Simulation summary

Within r2SCAN+U, CuFeSc2O5 [Pna2_1, no. 33] is found to have a shear modulus of 64 GPa and a Young's modulus of 169 GPa.
Within r2SCAN meta-GGA, Y2Rh3Si5 [C2/c, no. 15] is found to have a shear modulus of 72 GPa and a Young's modulus of 186 GPa.
Within r2SCAN meta-GGA, alpha-NbO2 [I41/a] is found to have a shear modulus of 91 GPa and a Young's modulus of 242 GPa. In experiments on it, the shear modulus is 97.7 GPa (tetragonal, 298 K, Hill average from single-crystal constants, ultrasonic pulse).
Within DFT (PBEsol), Sc2WNiOs4B2 [P4/mbm, no. 127] is found to have a shear modulus of 147 GPa and a Young's modulus of 376 GPa.